{"formula": "VCl4", "sg": "P2/m", "case": "double counting: following, kelvin: 600", "xc": "PBEsol+DMFT at 600 K, paramagnetic", "largest long-lived local moment of the paramagnet along a single axis from dynamical mean-field theory [Bohr magnetons]": 1.1}